formula & system & functional & center-to-ligand d$_{min}$(V–O) [Å] & longest center-to-ligand V–O distance [Å] & θ$_{min}$(O–V–O) [degrees] & largest angle subtended at V by two O atoms [degrees] \\
\hline
gaseous VO(OH)3 & name: trihydroxooxovanadium & ωB97X-D3(BJ) & 1.552 & 1.767 & 109 & 110 \\